{"compound": "CuPtAsSe2", "space_group": "Cmc21", "method": "r2SCAN+rVV10", "formation energy [eV per atom]": -0.41}
{"compound": "tetragonal Li₂BaSb₂ (lithium barium antimonide)", "space_group": "I4/mmm", "system": "(103) surface", "method": "r2SCAN+rVV10", "work function [eV]": 3.71}
{"compound": "orthorhombic V₃CS (130) surface", "space_group": "Cmcm", "method": "r2SCAN", "work function [eV]": 4.20}
{"compound": "monoclinic BaSeO₃", "space_group": "P2₁/m", "method": "r2SCAN", "magnetic moment [μB per atom]": 0.00}
{"compound": "orthorhombic intermetallic ScMnPt₂ (110) surface", "space_group": "Pmmm", "method": "r2SCAN", "surface energy [J/m²]": 1.35}
{"compound": "In16SnAs15", "space_group": "I-43m", "system": "no spin", "method": "r2SCAN+rVV10", "calculated band gap [eV]": 0.00}
{"compound": "orthorhombic Fr₃Sb₂Cl₉", "space_group": "Pnma", "method": "r2SCAN+rVV10", "volume [Å³ per atom]": 32.6}
{"compound": "hexagonal intermetallic EuPd₂Al₃", "space_group": "P6/mmm", "method": "r2SCAN", "bulk modulus [GPa]": 105}
{"compound": "tetragonal Sr₄Bi₂O (strontium bismuth oxide)", "space_group": "I4mm", "system": "nitrogen at the oxygen position", "method": "the study of a defect (r2SCAN+rVV10, against HSE06's band edges)", "defect's formation energy in mid-gap, under the growth that favours it [eV]": -0.14}
{"compound": "trigonal MoSi₃₅C₃₆", "space_group": "P3m1", "method": "r2SCAN", "largest atomic moment [μB]": 0.94, "magnetisation [T]": 0.00, "lead of parallel spins over the best other order [meV per magnetic atom]": -5}
{"compound": "triclinic Hf₁₅VO₃₂ (hafnium vanadium oxide)", "space_group": "P1", "method": "r2SCAN", "volume [Å³ per atom]": 11.4}
{"compound": "rhombohedral CdCN₂", "space_group": "R3̄m", "method": "HSE06", "formation energy [eV per atom]": 0.09}